Simulation summary

[GGA-PBE] Sr3Co4Si4 (I-43m, cubic): volume = 18.0 Å^3/atom
[PET-OMat-S (machine-learned potential)] ZrNbMo2N4 (P2/m, monoclinic), +1.5% biaxial strain parallel to (001): strain energy per atom = 7.362 meV per atom, ⟨σ∥⟩ (tension positive) = 6.946 GPa
[GGA-PBEsol] wurtzite GaN (P63mc), +1.2% uniaxial strain along [1-100]: unit cell dimension a = 3.207 Å, lattice constant c = 5.173 Å, calculated density = 6.083 g/cc, average nearest-neighbor distance ⟨dNN⟩ = 1.948 Å, shortest Ga–neighbor distance in the first coordination shell = 1.948 Å, longest Ga–X distance (X = first-shell neighbor) = 1.954 Å; vs experiment: unstrained GaN (P63mc): a = 3.189, c = 5.185 Å (300 K); unstrained GaN (hexagonal, P63mc): density 6.1 g/cm³ (293 K)
[GGA-PBE] TlGaSeTe (Fmmm, orthorhombic), [100] axis strained uniaxially by +2%: directionally averaged hole effective mass (harmonic mean) = 0.494 m_e, strain energy per atom = 2.225 meV per atom, uniaxial tensile stress (negative in compression) = 1.226 GPa
[r²SCAN] Pb2ZrHfO6 (Fm-3m, cubic), same cell size and shape as Pb2ZrTiO6: average nearest-neighbor distance ⟨dNN⟩ = 2.185 Å, average Hf-site bond length (6 nearest neighbors) = 2.015 Å
[GGA-PBE] Al5NP4 (Imm2), +1.6% uniaxial strain along [010]: longest N–X distance (X = first-shell neighbor) = 2.115 Å, average lateral strain = -0.462 %
[GGA-PBE] VMoN2 (R-3m, rhombohedral) (remark: doubtful): volume = 9.5 Å^3/atom
[MS2] wurtzite GaAs (P63mc), -3% biaxial strain in the (0001) plane: theoretical smallest valence-to-conduction band gap at the same k-point = 0.882 eV; vs experiment: unstrained GaAs (sphalerite, F-43m): band gap 1.42 eV (298 K)
[GGA-PBE] cubic Cs3Sb, [110] axis strained uniaxially by -1%: effective mass of electrons = 0.15 m_e
[MACE-MPA-0 (machine-learned potential)] Cs3PtF5 (P4/mbm, tetragonal) (remark: without LO-TO splitting): top zone-centre optical mode = 518 cm-1
[GGA-PBE] TiSiC2 (P3m1, trigonal), P3m1 ordering, 25% unlike pairs: unit cell dimension a = 3.199 Å, lattice constant c = 10.65 Å, calculated density = 3.517 g/cc, average nearest-neighbor distance ⟨dNN⟩ = 1.946 Å
[GGA-PBEsol] Pb3GeSi2N8 (Pm): average Pb-site bond length (4 nearest neighbors) = 2.144 Å
[PET-OMat-S (machine-learned potential)] Hf3ZrO8 (Amm2), +0.8% uniaxial strain along [100]: volume = 11.4 Å^3/atom
[HSE06@PBE] Pb2BiTaO6 (Amm2), -2.25% biaxial strain in the (001) plane, other dimensions held: theoretical band-gap energy = 1.99 eV
[PBE+U] Ba2CrV2O9 (P21): volume = 15.6 Å^3/atom
[GGA-PBEsol] Ba2CuMoSe6 (I4/m, tetragonal): volume = 25.2 Å^3/atom